Calculated properties

Within rev-vdW-DF2, adsorbed H2O on the iridium (211) surface already bearing 1.6 methylcyclopentadienyl groups per square nanometer (periodic surface cell of 1.82 square nanometres) is found to have a closest O(ads)–Ir(surf) contact of 2.31 angstrom and a maximum O-H bond length within the adsorbate of 0.99 angstrom.